{"formula": "orthorhombic Sb2S3", "case": "P interstitial, Δμi = 0 for all elements, relative to the elemental phases", "xc": "HSE06", "remark": "a lower state may be missing; an unsure finite-size correction; not checked against measurements", "E_f(q = +5, EF = E_VBM) [eV]": -3.01}